Computed values

PET-MAD-S 1.6 (machine-learned potential) predicts that cubic cesium tin bromide in Pm-3m (+2.4% biaxial strain in the (111) plane) has a volume of 40.2 Å³ per atom.